First-principles data

* TiHf2N (space group #71), (010) surface plane, thickness t = 6.1 Å: vdW-DF2 work function Φ 3.02 eV
* titanium diselenide (space group #166), two-dimensional structure, 1L nanosheet: LDA (remark: doubtful) work function Φ 5.58 eV